{"compound": "CsMo6Te7", "space_group": "R-3", "system": "(10-11) surface, slab: large", "method": "learned potential, on a structure that it relaxed and DFT didn't", "MLIP adsorption energy of H (MLIP-relaxed structure, no DFT relaxation) [eV]": 0.12, "OH adsorption energy from a machine learning potential (structure relaxed with that potential, not DFT) [eV]": 0.448, "adsorption energy difference (H minus OH) from a machine-learning interatomic potential at its own optimized geometry without DFT reoptimization [eV]": -0.33}
{"compound": "1T-TiTe2 (0001)", "space_group": "P-3m1", "system": "slab: large", "method": "learned potential, on a structure that it relaxed and DFT didn't", "MLIP adsorption energy of H (MLIP-relaxed structure, no DFT relaxation) [eV]": 0.84}
{"compound": "TiNb5C4 (100)", "space_group": "C2/m", "method": "learned potential, on a structure that it relaxed and DFT didn't", "MLIP adsorption energy of H (MLIP-relaxed structure, no DFT relaxation) [eV]": -1.03, "MLIP adsorption energy of N (MLIP-relaxed structure, no DFT relaxation) [eV]": -4.01, "ΔE_H* − ΔE_N* (ML potential, geometry relaxed by the same potential and not by DFT) [eV]": 2.979}
{"compound": "Fe5Ni7 (113)", "space_group": "P4/mmm", "system": "slab: large", "method": "learned potential, on a structure that it relaxed and DFT didn't", "MLIP adsorption energy of H (MLIP-relaxed structure, no DFT relaxation) [eV]": -0.58, "MLIP adsorption energy of S (MLIP-relaxed structure, no DFT relaxation) [eV]": -2.06, "ΔE_H* − ΔE_S* (ML potential, geometry relaxed by the same potential and not by DFT) [eV]": 1.48}